DFT results

r²SCAN+rVV10 run on clean Si(100)-p(2×2) with buckled dimers, C atom (bonded to 3 H and Ga; one of 3 alike) of intact adsorbed GaMe3, surface coverage 0.85 nm⁻² (remark: at best metastable, as a reacted form is lower) finished: d_min(C–H) = 1.09 Å, largest bonded C–H distance = 1.10 Å, d(C–Ga) = 1.99 Å, vertical distance above the highest heavy atom of the adsorbate-free surface = 2.0 Å
HSE06 ΔSCF on r²SCAN geometries run on a-InGaZnO (In:Ga:Zn = 1:4:1), O atom (neighbours Ga at 1.86 Å (which has 5 O), Ga at 2.05 Å (5 O), In at 2.13 Å (5 O); 1.92 Å from the defect) at an O vacancy (charge +2; the missing O was bonded to 3 Ga; nearest metals Ga at 1.8 Å, Ga at 2.1 Å, Ga at 2.3 Å, In at 2.8 Å and Ga at 3.3 Å) (remark: not checked against measurements; a learned potential made the glass; includes a lasting rearrangement of the glass; without the cell's charged background, about 0.2 eV higher per unit of positive charge) finished: oxygen 1s core-level binding energy minus its mean value in the film without defects = -0.14 eV
HISS run on SiO2 on strained Si0.5Ge0.5(001), lattice-matched in-plane to Si, Si dangling bond (backed by two Si and one Ge, a model of the Pb1 centre) near the interface, 1.0 Å into the Si0.5Ge0.5 from interface 1, total charge +1, reaction: Si-H + H on an anion → bare Si + H2 (remark: one path at one site in one model; the products have a lower arrangement; the same calculation in HSE06 missed its lab check) finished: energy of the reaction end point, taking the isolated charge-neutral dangling bond plus H2(g) plus a hole at the Si0.5Ge0.5 VBM as zero = 0.35 eV
r²SCAN with semicore states run on a-InGaZnO (In:Ga:Zn = 5:1:6), 90 O atoms, pristine, quenched model 2 (remark: such values missed their lab check; a learned potential made the glass) finished: mean absolute C_Q(¹⁷O) (all sites) = 2.65 MHz, site-averaged magnitude of the ¹⁷O NMR quadrupolar coupling C_Q (21 sites with 3 metal atoms in the first coordination shell) = 3.71 MHz, site-averaged magnitude of the ¹⁷O NMR quadrupolar coupling C_Q (69 sites with 4 metal atoms in the first coordination shell) = 2.32 MHz
BEEF-vdW on rescaled rev-vdW-DF2 geometries run on substitutional Cl at a top-layer Ni site of the Ni-terminated δ-Ni2Si(100) surface, cell edges b₀ < a₀ < c₀, Cl sits off the site in the optimized structure (remark: the same calculation in rev-vdW-DF2 missed its lab check on pure metals; the clean slab may be magnetic; metastable, as the impurity lies lower away from the site) finished: energy to replace nickel with chlorine, using ferromagnetic solid nickel and gas-phase HCl minus ½ H2 as reservoirs = -0.37 eV
LDA run on polar orthorhombic (Pca21) Hf0.5Zr0.5O2 with La on 6.25% of the cation sites and compensating vacancies on 1.56% of the O sites, (001) film at -1% biaxial strain, one quasi-random Hf15Zr15La2O63 cell, uniform polarization reversal with oxygen crossing the cation planes, through Pbcm (remark: not checked against measurements) finished: ferroelectric switching barrier = 136.8 meV per formula unit, total energy change on polarization reversal with the dopant configuration frozen = 4.0 meV per formula unit, Ps along c (ΔP/2) = 65.6 μC/cm2
HSE run on a regular Hf-O bond near the interface of amorphous HfO2 on amorphous In3GaZn2O8, 0.8 Å into the amorphous HfO2 from interface 1, total charge 0, reaction: Hf-O + H2 → Hf-H + H-O (remark: one path at one site in one model; not checked against measurements) finished: ΔEIS vs. neutral site + H2(g) = 1.08 eV, energy of the transition state with respect to the neutral site plus free H2 = 1.60 eV, EFS − E(site⁰) − E(H2, gas) = 1.12 eV
r²SCAN+rVV10 run on amorphous MoO3 with 4.1 OH per nm² (a model of molybdenum's native oxide), reaction Hf(MeCp)2Me(OMe) → Hf(MeCp)2(OMe)* + Me* (Hf(MeCp)2Me(OMe) = methoxo(methyl)bis(methylcyclopentadienyl)hafnium), 1.46 nm² cell (remark: not checked against measurements; one patch of a glass that a learned potential made) finished: reaction energy to the adsorbed products, relative to the separated reactants = -2.03 eV
HSE run on monoclinic HfO2 [P2_1/c], point defect Ni(Hf), charge +2, spin 1, about C1 symmetry, nucleus: Ni with 6 O at 1.84 to 2.01 Å, part of the defect, 1.94 Å from the atom with the most spin (remark: transition-metal guests' couplings missed their lab check; a lower, rearranged state exists; much of the isotropic part may be the PAW potential's error; the orbital term is left out, and may be large) finished: A_iso(⁶¹Ni) = 8.84 MHz
PBE0-D3(BJ)/SMD//B3LYP-D4 with no outer waters run on aqueous conversion of [Co(HO2)(OH)(H2O)4] (octahedral, quartet, ligand bound by 1 O, protonated at O) to [Co(HO2)(OH)(H2O)3] (trigonal bipyramidal, quartet, ligand bound by 1 O, protonated at O), balanced by liquid water; ligand, in any protonation state: peroxide (remark: not checked against measurements) finished: Gibbs energy change under standard-state conditions at 25 °C = -12.3 kJ mol⁻¹
r²SCAN+rVV10 run on Mo on Al(100) in pseudomorphic registry, 2-ML overlayer finished: Φ = 4.39 eV, shortest distance between the first layer and substrate Al atoms = 2.78 Å, magnitude of the Hirshfeld spin moment per top-layer atom = 0.00 Bohr magnetons, surface-layer d-band centre with respect to the Fermi level = -0.22 eV
r²SCAN run on Pd2Si [P-62m], unsupported (10-10) film with a thickness of 0.56 nm, made, slab of 7 atomic planes cleaved to leave Pd 0.34 Å above the underlying Si plane on each face, conduction along [1-210] at 300 K (remark: not checked against measurements) finished: ballistic electrical conductance per unit transverse length = 2.62 G₀/nm, ballistic electrical conductance divided by cross-section area = 0.361 ×10¹⁵ S/m², Sharvin conductance per unit area relative to the bulk value = 1.01, CRTA conductivity divided by the bulk value at identical τ = 0.671
optB88-vdW//rev-vdW-DF2 run on HI adsorbed on the Ru(0001) surface precovered with 11.8 × 10^14 O atoms/cm², 1.02 nm² surface supercell (remark: the same calculation in rev-vdW-DF2 missed its lab check on clean surfaces; an adsorbed state may be short-lived) finished: ΔE_ads relative to the clean surface (positive = weaker adsorption) = 0.19 eV
HSE06-D3(BJ)//r²SCAN+rVV10 run on HfF4(100), reaction Hf* + 4 F* + 4 Hhfac(g) → Hf vacancy + Hf(hfac)4(g) + 4 HF(g) at a top Hf atom (originally bonded to 6 F), surface unit cell of 1.52 nm² (remark: r2SCAN+rVV10 missed its lab check on which materials etch) finished: net reaction energy per atom removed = 2.70 eV
r²SCAN run on a-InGaZnO (In:Ga:Zn = 1:3:2), O atom (bonded to 1 Ga and 2 Zn; 3.61 Å from the defect) at interstitial H (charge +1; as a hydroxyl; nearest metals Zn at 2.4 Å, Zn at 2.5 Å, Ga at 2.6 Å, Zn at 2.7 Å and In at 2.7 Å) (remark: such values missed their lab check; a learned potential made the glass) finished: ¹⁷O QCC (C_Q) = 5.49 MHz, quadrupole asymmetry parameter η = 0.72
ωB97M-V//ωB97X-D3(BJ) run on gas-phase reaction WF6 + Si(OH)(OSiH3)3 → W(OSi(OSiH3)3)F5 + HF, second reactant: a molecular model of a lone silanol; surface modeled: silica (remark: not checked against measurements) finished: enthalpy of activation at 298 K (singlet pathway, from separated reactants) = 48.1 kJ mol⁻¹
r²SCAN+rVV10 run on clean (110) facet of Mo, inhibitor layer of pyridine (bound by pyridine → C5H4N* + ½ H2), 1.54 nm² supercell, coverage of 0.7 molecules/nm² finished: Φ = 4.41 eV
r²SCAN ΔSCF run on monoclinic HfO2(010) sandwiched between TiN(001) electrodes with an excess of 7.5 O atoms/nm², O atom (bonded to 2 Ti at 1.76 to 2.13 Å and 1 Hf at 2.09 Å; 3.1 Å from the defect's centre; 2.0 Å into the monoclinic HfO2(010) from the electrode's outer plane) at Si on Hf's site (3.4 Å into the monoclinic HfO2(010) from the electrode's outer plane) in a stack (remark: atoms' shifts narrowly missed their lab check; one small model of the interface; the oxide's binding energies are probably too high) finished: Fermi-level-referenced O 1s binding energy (calibrated with one measured line) = 529.83 eV
GGA-PBEsol run on Be and Ti co-doped wurtzite GaN (8.33% and 8.33% of cation sites, respectively), zero stress, single Ga40Be4Ti4N48 SQS, monodomain state (remark: not checked against measurements) finished: piezoelectric modulus e33 = 0.76 C m⁻², piezoelectric modulus e31 = -0.36 C m⁻², piezoelectric modulus e15 = -0.22 C m⁻², effective thin-film piezoelectric coefficient e31,f = -0.58 C m⁻²
r²SCAN run on amorphous indium zinc oxide with an atomic In:Zn ratio of 1:1, Zn atom (bonded to 5 O; to 4 O without the defect; 3.07 Å from the defect) at an O vacancy (charge +2; the missing O was bonded to 2 In and 2 Zn; nearest metals Zn at 2.3 Å, In at 2.5 Å, In at 2.7 Å, Zn at 3.1 Å and Zn at 3.2 Å) (remark: such values missed their lab check; a learned potential made the glass) finished: ⁶⁷Zn quadrupolar coupling constant C_Q = 13.2 MHz, quadrupole asymmetry parameter η = 0.66
RPBE//r²SCAN+rVV10 run on unpassivated Rh(111) surface, reaction MoCl5 → MoCl4* + Cl* (dissociative adsorption), surface cell area 0.99 nm² (remark: r2SCAN+rVV10 missed its lab check on barriers; its electronic state is in doubt; r2SCAN+rVV10's magnetism here may be an artefact) finished: activation barrier relative to the adsorbed state = 0.12 eV, transition state energy with respect to the isolated reactants = -1.95 eV, activation energy of the reverse reaction = 0.30 eV
transition-state theory on HSE06-D3(BJ)//r²SCAN+rVV10 run on a-SiO2 slab with 4.1 surface OH per nm², reaction O-[C4H12NSi]* + HfCp(OMe)3 → O-Hf(C5H5)(OMe)2* + [C4H12NSi]OMe (HfCp(OMe)3 = (cyclopentadienyl)trimethoxohafnium) at a full inhibitor layer of bis(dimethylamino)dimethylsilane (bound by SiMe2(NMe2)2 + H* → SiC4H12N* + C2H7N; 2.1 per nm²), less one molecule per cell,, 1.45 nm² supercell, gas pressure 10 Pa (remark: not checked against measurements; from a constrained structure, not a true saddle; one patch of a glass that a learned potential made; the reference layer relaxed to a lower form; the slab has a lower form; with estimated vibrations) finished: log10(net TOF / s⁻¹) at 150 °C, without competing reactions = -15.6, log10(net TOF / s⁻¹) at 250 °C, without competing reactions = -13.7, log10(net TOF / s⁻¹) at 350 °C, without competing reactions = -12.3
harmonic transition-state theory on optB88-vdW//rev-vdW-DF2 run on dissociation of adsorbed SiHF3 into adsorbed SiHF2 and F on Si/Ti-terminated C54 TiSi2(131) (a < b < c setting) (remark: the same calculation in rev-vdW-DF2 missed its lab check on barriers; the barrier may be too low, as DFT didn't follow the whole path) finished: log10 of the forward rate constant in s⁻¹ at 200 °C = 12.0, log10 of the forward rate constant in s⁻¹ at 300 °C = 12.1, log10 of the forward rate constant in s⁻¹ at 400 °C = 12.1, log10 of the site-normalized backward rate constant in s⁻¹ at unit coverages, 300 °C = 5.6, log10 γ at 300 °C, γ = reaction probability per gas-surface collision = 0.0
ωB97X-D3(BJ) run on gaseous RhCl2(NH2), name: amidodichlororhodium (remark: a ground state's spin is unsure) finished: center–ligand internuclear distance R(Rh–Cl) = 2.177 Å, distance between the rhodium and nitrogen atoms = 1.762 Å, Cl–Rh–Cl interatomic angle = 123 deg, smallest angle subtended at rhodium by its chlorine and nitrogen neighbours = 118 deg, θ_max(Cl–Rh–N) = 119 deg